First-principles data

compound	case	theory	IAO partial charge of Ge [e]	IAO charge on the acetate ligand [e]	q_IAO(OH ligand) [e]	sum of IAO atomic charges over the coordinated water molecule [e]	IAO charge on the most positive H [e]
[Ge(C2H4O2)(OH)(H2O)]+ in water	distorted trigonal pyramidal, singlet, ligand bound by 1 carboxyl O, protonated at carboxyl O; ligand, in any protonation state: acetate	ωB97M-V/SMD//B3LYP-D4 with no outer waters	1.00	0.16	-0.40	0.25	0.453